crystal & case & experiment & theory & calculated smallest direct gap [eV] \\
\hline
3C-silicon carbide & +1.8% shear strain between [001] and [110] & unstrained SiC (3C, F-43m): smallest direct gap = 6.0 eV (298 K) & GW (G₀W₀@PBE) & 5.490 \\